Calculated properties

We ran a mean-field microkinetic model on r2SCAN+rVV10//rev-vdW-DF2 (worse than guessing on published processes) on thermal ALD of Ti5Si3 on Si/Ti-terminated Ti5Si3(0001) from TiCpCl3, then SiH4 (doses: 10 Pa for 2 s then 100 Pa for 10 s, with 5 s purges) (remark: this model missed its lab check; the model has no sink for the precursor's carbon, so any that stays limits growth; no growth of Ti5Si3; that may be false, as this functional puts deposition too far uphill) and found that its net Si growth per cycle at 100 °C is 0.00 atoms/nm², its net Ti growth per cycle at 100 °C is 0.00 atoms/nm², its net Si growth per cycle at 200 °C is 0.012 atoms/nm² and its net Ti growth per cycle at 200 °C is 0.00 atoms/nm².
When thermal ALD of TiSi2 on Si/Ti-terminated C54-TiSi2(131) (axes a < b < c) from Ti(N(CH3)2)4, then Si2Cl6, then H2 (doses: 10 Pa for 2 s then 100 Pa for 10 s then 100 Pa for 10 s, with 5 s purges) is calculated with a mean-field microkinetic model on RPBE//rev-vdW-DF2 (worse than guessing on published processes) (remark: this model missed its lab check; the model has no sink for the precursor's carbon, so any that stays limits growth; saturation is unsure, as dense layers rebuild the surface; no growth of TiSi2; that may be false, as this functional puts deposition too far uphill), the net Si growth per cycle at 100 °C is 0.00 atoms/nm², the net Ti growth per cycle at 100 °C is 0.00 atoms/nm², the net Si growth per cycle at 200 °C is 0.00 atoms/nm², the net Ti growth per cycle at 200 °C is 0.00 atoms/nm², the net Si growth per cycle at 300 °C is 0.00 atoms/nm² and the net Ti growth per cycle at 300 °C is 0.00 atoms/nm².